Q: What does PBE give for lead pyrophosphate in P21/c (+1.5% biaxial strain parallel to (001))?
A: The strain-induced change in total energy is 1.192 meV atom⁻¹ and the mean in-plane stress (negative in compression) is 0.704 GPa.

Q: What does PBE give for Sn4Au3InCu4 in P4mm (+1.6% (001) biaxial strain, out-of-plane dimension fixed) (remark: doubtful)?
A: The strain-induced change in total energy is 4.454 meV atom⁻¹.

Task: estimate the PET-OMat-S (machine-learned potential) result for ordered In0.5Al1.5O3 in Cm (-1.5% biaxial strain parallel to (100)).
Answer: strain-induced change in total energy 4.258 meV atom⁻¹ and mean in-plane stress (negative in compression) -4.181 GPa

Q: What does MACE-MPA-0 (machine-learned potential) give for BiTi8O7 in Cmmm (+1.2% biaxial strain parallel to (001))?
A: The strain-induced change in total energy is 1.973 meV atom⁻¹ and the mean in-plane stress (negative in compression) is 2.054 GPa.

Task: estimate the PBE+D3(BJ) result for SnZrSSe3 in P3m1 (-1% biaxial strain parallel to (0001)).
Answer: strain-induced change in total energy 2.169 meV atom⁻¹ and mean in-plane stress (negative in compression) -1.416 GPa

Q: What does PBEsol give for AlF3 in Pm-3m (-1.5% uniaxial strain along [001])?
A: The strain-induced change in total energy is 2.999 meV atom⁻¹ and the uniaxial normal stress (compression negative) is -4.891 GPa.

Q: What does PET-OMAD-S (machine-learned potential) give for ordered Hf0.5Zr0.5C in P4/mmm (-3% [100] uniaxial strain)?
A: The strain-induced change in total energy is 12.71 meV atom⁻¹ and the uniaxial normal stress (compression negative) is -11.42 GPa.

Q: What does SevenNet-l3i5 (machine-learned potential) give for Pb4MgSe3Te2 in Cm (applied [100]–[010] shear of +0.75%)?
A: The strain-induced change in total energy is 0.065 meV atom⁻¹ and the shear stress component is 0.092 GPa.

Q: What does r²SCAN give for TiZrSn2O6 in Amm2 (+1.5% (001) biaxial strain, out-of-plane dimension fixed)?
A: The strain-induced change in total energy is 5.763 meV atom⁻¹ and the mean in-plane stress (negative in compression) is 4.745 GPa.

Q: What does PBEsol give for ScIn2GaO6 in R3 (-3% biaxial strain in the (10-10) plane) (remark: doubtful)?
A: The strain-induced change in total energy is 18.07 meV atom⁻¹.

Q: What does rigid-ion Morse (force field) give for Ti2CaSrO6 in Cmmm (-1% biaxial strain parallel to (001))?
A: The strain-induced change in total energy is 1.970 meV atom⁻¹ and the mean in-plane stress (negative in compression) is -2.700 GPa.

Task: estimate the PET-MAD-S 1.6 (machine-learned potential) result for In3AlCd2O8 in R-3m (+2.4% biaxial strain parallel to (0001)).
Answer: strain-induced change in total energy 12.37 meV atom⁻¹ and mean in-plane stress (negative in compression) 6.213 GPa

Q: What does PBEsol give for cubic spinel cadmium indate (-0.75% biaxial strain parallel to (001))?
A: The strain-induced change in total energy is 0.867 meV atom⁻¹ and the mean in-plane stress (negative in compression) is -1.045 GPa.

Task: estimate the PET-OMat-S (machine-learned potential) result for a sheet of HfS2 (-2% uniaxial strain along a shortest lattice vector).
Answer: strain-induced change in total energy 3.628 meV atom⁻¹ and uniaxial stress (tension positive) -1.543 N/m

Q: What does r²SCAN give for ordered Ta0.5Nb0.5As in Imm2 (+1% biaxial strain parallel to (001))?
A: The strain-induced change in total energy is 3.570 meV atom⁻¹ and the mean in-plane stress (negative in compression) is 3.339 GPa.

Task: estimate the PET-OMat-S (machine-learned potential) result for CoFeLa2Si2 in P-4m2 (-2.25% biaxial strain parallel to (001)).
Answer: strain-induced change in total energy 8.416 meV atom⁻¹ and mean in-plane stress (negative in compression) -2.620 GPa